amorphous InGaZnO4 quenched at 270 K/ps, Ga atom (bonded to 4 O; 3.51 Å from the defect) at interstitial H (charge -1; as a hydroxyl; nearest metals Ga at 2.5 Å, Ga at 2.6 Å, Zn at 2.6 Å, In at 2.7 Å and Ga at 2.8 Å)
functional: LAK on r2SCAN geometries
remark: such values missed their lab check; a learned potential made the glass; it may ionize in a larger cell; metals trap two of the electrons, and in HSE06 such forms are almost never as stable as charge +1; includes a lasting rearrangement of the glass; the sign means little, as η is near 1
quadrupole coupling C_Q of ⁷¹Ga: 18.3 MHz

Ga2O3 with an amorphous structure, Ga atom (bonded to 4 O; 3.86 Å from the defect) at an O vacancy holding one H (charge +1; as H on metal; the missing O was bonded to 3 Ga; nearest metals Ga at 1.8 Å, Ga at 2.0 Å, Ga at 2.3 Å, Ga at 3.1 Å and Ga at 3.2 Å)
functional: LAK on r2SCAN geometries
remark: such values missed their lab check; a learned potential made the glass
quadrupole coupling C_Q of ⁷¹Ga: 6.1 MHz

amorphous In-Ga-Zn oxide (In:Ga:Zn = 1:3:2), Ga atom (bonded to 4 O at 1.81 to 1.89 Å) (the lower in coupling of 2 such), defect-free, quenched sample 7
functional: HSE06 on r2SCAN geometries
remark: such values missed their lab check; a learned potential made the glass
quadrupole coupling C_Q of ⁷¹Ga: -7.2 MHz

amorphous indium gallium oxide with an atomic In:Ga ratio of 1:1, Ga atom (bonded to 4 O; 2.87 Å from the defect) at interstitial H (charge +1; as a hydroxyl; nearest metals Ga at 2.4 Å, In at 2.6 Å, Ga at 2.9 Å, In at 3.0 Å and In at 3.2 Å)
functional: r2SCAN
remark: such values missed their lab check; a learned potential made the glass
quadrupole coupling C_Q of ⁷¹Ga: 11.9 MHz
field-gradient asymmetry η: 0.35

a-InGaZnO (In:Ga:Zn = 1:1:2), Ga atom (bonded to 5 O; 3.63 Å from the defect) at interstitial H (charge -1; as a hydroxyl; nearest metals Zn at 2.5 Å, In at 2.6 Å, Zn at 2.6 Å, Zn at 2.9 Å and Zn at 3.0 Å)
functional: r2SCAN
remark: such values missed their lab check; a learned potential made the glass; it may ionize in a larger cell; metals trap two of the electrons, and in HSE06 such forms are almost never as stable as charge +1; includes a lasting rearrangement of the glass
quadrupole coupling C_Q of ⁷¹Ga: 17.1 MHz
field-gradient asymmetry η: 0.81

amorphous indium gallium oxide with an atomic In:Ga ratio of 1:5, Ga atom (bonded to 4 O; 3.67 Å from the defect) at an O vacancy holding one H (charge -1; as H on metal; the missing O was bonded to 1 In and 2 Ga; nearest metals Ga at 1.9 Å, In at 2.0 Å, Ga at 2.4 Å, Ga at 3.4 Å and Ga at 3.6 Å)
functional: HSE06 on r2SCAN geometries
remark: such values missed their lab check; a learned potential made the glass; metals trap two of the electrons, and in HSE06 such forms are almost never as stable as charge +1
quadrupole coupling C_Q of ⁷¹Ga: -15.8 MHz

a-InGaZnO (In:Ga:Zn = 1:3:6), Ga atom (neighbours O at 1.83, 1.83 and 1.86 Å; H at 1.63 Å; nearest metal Zn at 3.02 Å; 1.63 Å from the defect) at an O vacancy holding one H (charge +1; as H on metal; the missing O was bonded to 1 Ga and 2 Zn; nearest metals Ga at 1.8 Å, Zn at 1.9 Å, Zn at 2.3 Å, Zn at 2.6 Å and Ga at 3.3 Å)
functional: LAK on r2SCAN geometries
remark: such values missed their lab check; a learned potential made the glass
quadrupole coupling C_Q of ⁷¹Ga: -7.7 MHz
field-gradient asymmetry η: 0.40

amorphous gallium zinc oxide with an atomic Ga:Zn ratio of 1:2, Ga atom (bonded to 5 O at 1.84 to 2.01 Å), defect-free quenched configuration #1
functional: r2SCAN with semicore states
remark: such values missed their lab check; a learned potential made the glass
quadrupole coupling C_Q of ⁷¹Ga: 11.9 MHz

a-InGaZnO (In:Ga:Zn = 4:2:3), Ga atom (bonded to 4 O; 3.99 Å from the defect) at interstitial H (charge +1; as a hydroxyl; nearest metals Zn at 2.4 Å, In at 2.5 Å, Zn at 2.6 Å, In at 2.7 Å and Ga at 3.0 Å)
functional: r2SCAN
remark: such values missed their lab check; a learned potential made the glass; the sign means little, as η is near 1
quadrupole coupling C_Q of ⁷¹Ga: 5.7 MHz
field-gradient asymmetry η: 0.90

amorphous In-Ga oxide (In:Ga = 1:2), Ga atom (bonded to 4 O at 1.80 to 1.92 Å), defect-free, quenched sample 2
functional: LAK on r2SCAN geometries
remark: such values missed their lab check; a learned potential made the glass
quadrupole coupling C_Q of ⁷¹Ga: -18.9 MHz

amorphous gallium zinc oxide with an atomic Ga:Zn ratio of 5:1, Ga atom (bonded to 4 O; 2.30 Å from the defect) at interstitial H (charge -1; as a hydroxyl; nearest metals Ga at 2.3 Å, Zn at 2.4 Å, Ga at 2.5 Å, Ga at 2.6 Å and Ga at 2.7 Å)
functional: LAK on r2SCAN geometries
remark: such values missed their lab check; a learned potential made the glass; metals trap two of the electrons, and in HSE06 such forms are almost never as stable as charge +1; includes a lasting rearrangement of the glass
quadrupole coupling C_Q of ⁷¹Ga: 14.9 MHz

a-InGaZnO (In:Ga:Zn = 1:1:4), Ga atom (bonded to 4 O; 3.87 Å from the defect) at an O vacancy holding one H (charge +1; as H on metal; the missing O was bonded to 1 In and 2 Zn; nearest metals Zn at 1.8 Å, In at 2.0 Å, Zn at 3.0 Å, Zn at 3.1 Å and Ga at 3.1 Å)
functional: HSE06 on r2SCAN geometries
remark: such values missed their lab check; a learned potential made the glass
quadrupole coupling C_Q of ⁷¹Ga: -14.8 MHz